Computed values

Task: estimate the PBE+D3(BJ) result for H_i^× in monoclinic S8Sn3Zr (C2/m, monoclinic) (periodic cell with 24 atoms).
Answer: maximum host-atom displacement 0.160 Å

Q: What does DFT (PBEsol) give for B_i^× in hexagonal Pt2Sn3 (P63/mmc, hexagonal) (periodic cell with 30 atoms)?
A: The maximum host-atom displacement is 0.577 Å.

Q: What does DFT (PBEsol) give for In_i^× in InSb (periodic cell with 32 atoms)?
A: The maximum host-atom displacement is 0.223 Å.

Q: What does PBE+D3(BJ) give for S_i^× in monoclinic Ga8SSe5Te2 (Pm, monoclinic) (periodic cell with 32 atoms)?
A: The maximum host-atom displacement is 1.238 Å.

Task: estimate the DFT (PBEsol) result for a neutral Li interstitial in Li4AgF5 (C2/m) (30-atom cell).
Answer: maximum host-atom displacement 0.714 Å

Task: estimate the DFT (PBE) result for N_i^× in cubic ordered Sr0.25Ca0.75Pb3 (Im-3m, cubic) (periodic cell with 32 atoms).
Answer: maximum host-atom displacement 0.061 Å

Q: What does DFT (PBEsol) give for a neutral Ag interstitial in AgSbTe2 (R-3m) (28-atom cell)?
A: The maximum host-atom displacement is 0.262 Å.

Q: What does DFT (PBEsol) give for H_i^× in cubic AgLi3 (Fm-3m, cubic) (periodic cell with 32 atoms)?
A: The maximum host-atom displacement is 0.310 Å.